1. monoclinic Co3 Ir6 Sc2 Zr1 (space group C2/m): DFT (LDA) (remark: doubtful: it includes the strain energy of another functional's geometry) formation energy referenced to the P4/mmm phases of ZrIr2Co and ScIr2Co 22.62 meV/atom
2. monoclinic Co3 Ir6 Sc1 Zr2 (space group C2/m): DFT (LDA) (remark: doubtful: it includes the strain energy of another functional's geometry) formation energy referenced to the P4/mmm phases of ZrIr2Co and ScIr2Co 40.95 meV/atom